Crystal & Symmetry & Case & Functional & Remark & Result \\
\hline
FeCaPN & P4/nmm & cadmium on the calcium site, 1 in 8 & r²SCAN+SOC & doubtful: it includes the strain energy of another functional's geometry & substitution energy E$_{sub}$ 3.9 eV \\
PdCs$_2$Te$_2$(010) & Immm & 8.2 Å film & HSE06 & - & electron affinity (EA) 2.5 eV \\